| Crystal | Space group | Case | Theory | Remark | Result | experimental value |
|---|---|---|---|---|---|---|
| rhombohedral ordered In0.6Al0.4As0.6Sb0.4 | R3m | - | DFT-PBEsol | - | volume 28.5 Å³/atom | - |
| Ir3Te8 | R-3 | - | DFT-HSE06 | - | calculated band gap 0.00 eV | - |
| Ti3V3Al2C4 | P-3m1 | on the lattice of Ti3Ta3Al2C4 | DFT-PBEsol | - | resistivity from phonons at 300 K (in the basal plane) 21.37 μΩ cm; resistivity from phonons at 300 K (along c) 313.0 μΩ cm; electron-phonon coupling constant λ 0.214; electrons' mean free path at 300 K 8.746 nm | - |
| NbTa3Ru2 | Amm2 | - | DFT (LDA) | doubtful: it includes the strain energy of another functional's geometry | energy of mixing from NbTa5 and NbRu5 in the Cmmm structure -238.5 meV/atom | - |
| tetragonal Ca-Mg-Pt compound CaMg2Pt3 | P4/mmm | - | DFT-PBEsol | - | formation energy -0.77 eV/atom | - |
| BaTa2O6 | P4/mmm | - | DFT-r2SCAN | - | density 7.770 g/cm³; mean distance to the nearest neighbour 2.067 Å; lattice constant a 3.966 Å; lattice constant c 8.086 Å; mean distance from the Ba site to its 12 nearest neighbours 2.796 Å | BaTa2O6 (hexagonal, P6/mmm): density 7.65 g/cm³ (experimental density) |
| monoclinic ordered P2Se0.75S0.25 | Cm | - | vdW-DF3-opt2 | doubtful: the gap is so narrow that the bands may be inverted | mean electron effective mass 0.30 m_e | - |
| Cu6MgAl | Fm-3m | - | mBEEF | - | density of states within about 0.2 eV of the Fermi level 0.289 states/eV per atom | - |
| CsAgO2 | C2/c | - | DFT-r2SCAN | - | static dielectric constant 6.6 | - |
| Rb2ZnGeSe4 | I-42m | -1% biaxial strain in the (100) plane | DFT-r2SCAN | - | static dielectric constant 7.9 | - |
| rhombohedral ordered AlAs0.2Sb0.8 | R3m | +3% strain along the [1-100] axis, no transverse cell relaxation | DFT-HSE06 | - | lowest optical phonon at the zone centre (negative if imaginary) 41.46 cm⁻¹ | - |
| Sr4Cd4SiGe3 | I4mm | - | DFT-r2SCAN | - | formation energy -0.50 eV/atom | - |
| Nb6Cu3Ag | Amm2 | -1.5% biaxial strain in the (010) plane | PET-OMat-S (machine-learned potential) | without LO-TO splitting | highest zone-center phonon frequency 247 cm-1 | - |
| rhombohedral BeZn4S4Te | R3m | uniaxial [11-20] strain of -1.2% | DFT-HSE06 | - | calculated smallest direct gap 1.056 eV; energy relative to the unstrained cell 0.815 meV/atom; uniaxial stress, positive in tension -1.074 GPa | - |
| hexagonal Mg-Ir-Ni-In compound Mg4IrNiIn2 | P-6m2 | - | DFT-PBEsol | without LO-TO splitting | highest zone-center phonon frequency 302 cm-1 | - |
| Rb2Li2SeTe | P4mm | - | DFT-HSE06 | - | mean electron effective mass 0.27 m_e | - |
| trigonal MgHg2Cd3S3Te3 | P31m | - | DFT (LDA) | - | shear modulus (Hill average) 14.44 GPa; Young's modulus (Hill average) 39.66 GPa; highest zone-centre vibration of the computed cell 370.2 cm⁻¹; energy of mixing from MgCdSTe and HgCdSTe in the P3m1 structure -0.202 meV/atom; Poisson's ratio (Hill average) 0.373; longitudinal speed of sound in a polycrystal 3.415 km/s | - |
| monoclinic ordered Ba0.5Sr0.5N3Cl | Pm | - | B3LYP+SOC | - | transverse speed of sound in a polycrystal 2.333 km/s; elastic Debye temperature 289.2 K | - |
| tetragonal AgInAt4 | I-4 | biaxially strained by +0.8% in the (001) plane | DFT-r2SCAN | - | lowest optical phonon at the zone centre (negative if imaginary) 20.73 cm⁻¹; mean electronic relative permittivity 4.921; long-wavelength refractive index (mean over directions) 2.218 | - |
| orthorhombic potassium sodium titanium telluride (K2Na2TiTe4) | C222 | biaxially strained by -1% in the (100) plane | DFT-HSE06 | - | longest distance from Na to its first shell of neighbours 3.030 Å; strain normal to the (100) plane 0.488 % | - |
| YTeO | Cmce | - | SevenNet-l3i5 (machine-learned potential) | - | formation energy -2.31 eV/atom | - |
| tetragonal ordered Cd0.6Hg0.4S | I-4m2 | - | DFT-r2SCAN | - | volume 25.6 Å³/atom | - |
| rhombohedral potassium rubidium magnesium arsenide (K3RbMgAs2) | R3m | - | DFT-r2SCAN | - | volume 40.1 Å³/atom | - |
| cubic Sr-Ca-Sn compound SrCaSn | F-43m | - | DFT-PBEsol | doubtful | hole mass (harmonic mean over directions) 0.463 m_e | - |
| cubic Ti-Co-Cu-Sn compound TiCoCuSn | F-43m | - | DFT-r2SCAN | doubtful: the gap is so narrow that the bands may be crossed or inverted | calculated band gap 0.11 eV | - |
| rhombohedral Sr-Au-Zn compound SrAu2Zn | R-3m | - | SevenNet-l3i5 (machine-learned potential) | - | volume 24.1 Å³/atom | - |
| cubic Sc-Nb-Ru-Fe compound ScNbRuFe | F-43m | - | AM05 | - | density of states within about 0.2 eV of the Fermi level 0.269 states/eV per atom; mean Fermi velocity 3.158 10⁵ m/s | - |
| cubic palladium | Fm-3m | uniaxial [110] strain of +2.4% | DFT-PBEsol | - | phonon-limited resistivity at 300 K 8.1 μΩ cm | unstrained Pd (Fm-3m): resistivity 10.8 μΩ cm (293 K) |
| tetragonal zirconium vanadium arsenide (ZrVAs) | I4/mmm | - | MGGAC | - | density of states within about 0.2 eV of the Fermi level 0.562 states/eV per atom | - |
| tetragonal V-Rh-Zn compound V5RhZn2 | P-4m2 | - | DFT-HSE06 | - | calculated band gap 0.00 eV | - |
| tetragonal Cs2SnCl4IBr | I4mm | - | DFT (LDA) | - | mean electron effective mass 0.29 m_e | - |
| monoclinic CaAsO2Cl | P2_1/m | - | DFT (LDA) | - | hole mass (harmonic mean over directions) 1.216 m_e | - |